First-principles data

r2SCAN gives LaNiNH2 (space group P4/mmm) a max. atomic moment of 0.87 μB, a volume magnetization μ_0M of 0.00 T, a magnitude of the spin polarization at the Fermi level of 0.00 % and an energy by which FM order is favored over the best competing order of -75 meV per magnetic atom.

r2SCAN gives SmNb3O9 (0 1 1) (space group Pna21) a γ_surf of 1.15 J/m2.

r2SCAN gives Ni20Ga3B6 (space group Fm-3m) an E_f of -0.32 eV/atom.

r2SCAN predicts that MgBeF4 (space group Ia-3d) has a theoretical bandgap energy of 8.30 eV.

r2SCAN predicts that Gd4Si2O7S3 (1 0 1) (space group I41/amd) has a γ_surf of 0.95 J/m2.

r2SCAN predicts that CrNiPt2 (space group P4/mmm) has a modulus of rigidity (G) of 113 GPa and a modulus of elasticity of 289 GPa.

r2SCAN predicts that Ir2B3 (space group P63/mmc) has a mean atomic volume of 10.2 Å³/atom.

the study of adsorption in HSE06 (starting from r2SCAN's structures) predicts that the (031) surface of NiIr2 (space group Immm) has a nitrogen adsorption energy calculated with the HSE06 hybrid functional of -0.52 eV, an oxygen adsorption energy calculated with the HSE06 hybrid functional of 0.19 eV and a difference in adsorption energies (N minus O) at the HSE06 level of -0.72 eV.